Computed values

With HSE06+rVV10 on r2SCAN+rVV10 geometries, we obtain for lone nickel adatom on suspended monolayer 1H-MoS2 with one oxygen dopant replacing an S atom of the upper face (landing site when arriving from above, periodic 81-atom sheet) an E_HOMO − E_vac (atom side) of -5.94 eV and a lowest unoccupied level relative to vacuum on the atom side of -4.17 eV. With DFT (r2SCAN), we obtain for interstitial O in amorphous In-Ga oxide (In:Ga = 3:1) (at a site where it rests at charge 0 as a peroxide ion, with O bonded to In at 2.16 Å, In at 2.25 Å, In at 2.45 Å, and O bonded to Ga at 2.01 Å, In at 2.10 Å) (remark: a learned potential made the glass; not checked against measurements, and a related check on crystals missed; one site in one model) a (0/-2) thermodynamic transition level above the valence band edge of 0.89 eV. Calculations on the reaction N-H* + RuCp2 → N-Ru(C5H5)* + CpH (RuCp2 = bis(cyclopentadienyl)ruthenium) on AlN(0001) with three NH2 and one NH3 per four surface Al atoms (1.00 nm² supercell, gas pressure 10 Pa) with transition-state theory on rev-vdW-DF2//r2SCAN+rVV10 (remark: this method missed its lab check on sticking probabilities; the polar slab has an unscreened field) yield an Arrhenius parameter Ea for the rate constant from the adsorbed state at 250 °C of 3.39 eV, a lg(k/s⁻¹) for the reaction starting from the adsorbed state, 250 °C of -19.8, a base-10 logarithm of the reverse rate coefficient in s⁻¹ at 250 °C of 12.8 and a log10 of the probability of reaction per gas-surface collision at 250 °C of -32.6. With DFT (r2SCAN), we obtain for Li migration by the vacancy mechanism in NiSi [Pnma] (on Si's site, paired with a vacancy of Si, axes b < a < c) a Bader atomic charge of lithium in the transition-state configuration of 0.84 e, a μ(Li) at the transition state of 0.0 Bohr magnetons, a defect relaxation volume in the saddle-point configuration of -5.5 Å3, a closest Li-Ni contact in the saddle-point configuration of 2.35 Å and a closest Li-Si contact in the saddle-point configuration of 2.64 Å. Calculations on Y_Hf at the 180° domain wall on (110) in polar orthorhombic HfO2 (space group Pca2_1) (with the tetragonal pattern reversed and the polar layers in register, charge -1, defect at (0, 0, 0) of the non-polar parent's cell, one defect per 73 Å² of wall, wall moving with oxygen crossing the cation plane) with HSE06 on r2SCAN+rVV10 geometries (remark: not checked against measurements; depends on the cell's width; uncorrected for its images' field, which can attract the wall) yield a ΔE_barrier for the DW to pass the defect, overall, easier direction of 0.389 eV and a highest overall energy barrier for domain-wall motion past the defect in the harder direction of 0.438 eV. With HISS, we obtain for a single H substituting for one O in amorphous In–Zn oxide of composition In:Zn = 1:1 (remark: a learned potential made the glass; not checked against measurements) a standard deviation over sites of the reaction energy per H for filling the vacancy from H2 gas, charge state 0 empty and +1 filled, Fermi level at the CBM of 0.37 eV and a standard deviation over sites of the reaction energy per H for filling the vacancy from H2 gas, charge state +2 empty and +1 filled, Fermi level at the CBM of 0.42 eV. Calculations on gas-phase ligand exchange between NbF5 and SiCl4 to form NbClF4 and SiCl3F with CCSD(T)//ωB97X-D3(BJ) (remark: not checked against measurements; its basis overbinds saddles with such heavy atoms, so the barrier is probably too low) yield an enthalpic barrier at 298 K from infinitely separated reactants along the singlet reaction path of 58.5 kJ/mol. Calculations on MeSO3H adsorbed on hydroxylated monoclinic ZrO2(-111), with 4.5 bridging OH per nm² (coverage 0.75 per nm², reacted: split into CH3SO3 (on Zr) and H (on O), 1 O-H bond opened) with RPBE-D3//r2SCAN+rVV10 (remark: not checked against measurements; other products may be lower) yield a reactive adsorption energy E_ads vs. gas-phase adsorbate (more negative = stronger binding) of -2.29 eV. Calculations on gaseous WH2Cl2 (name: dichlorodihydridotungsten) with ωB97M-V//ωB97X-D3(BJ) yield an energy change of the cation on relaxation from the neutral geometry of -0.33 eV and an energy change on structural relaxation of the anion after vertical electron attachment of -0.36 eV. With PBEsol + defect scattering theory, we obtain for the chlorine interstitial (Cl_i) in pentamolybdenum trisilicide (Mo5Si3) [I4/mcm, #140] (remark: not checked against measurements; a host atom left its site as it relaxed) a Tr(Δρ0)/(3c) (c → 0) of 61.4 μΩ cm per at.%. With DD-PBE0 on HSE06 geometries, we obtain for a phosphorus vacancy (V_P) in gallium(III) phosphide (GaP) (charge 0, spin 1/2, about Cs symmetry, nucleus: Ga with 4 P at 2.36 to 2.37 Å, 3.92 Å from the atom with the most spin, mean of 2 alike) (remark: this charge is never the stable one) a spin density integrated over the atom's Voronoi cell of 0.014 electrons. With r2SCAN+rVV10//rev-vdW-DF2, we obtain for cyclo[CH(SiI)CHCHCHCH]* → cyclo[CH(Si)CHCHCHCH]* + I* on the Si-terminated (111) surface of NiSi2 (remark: not checked against measurements) a reaction energy with each species adsorbed separately of -0.06 eV.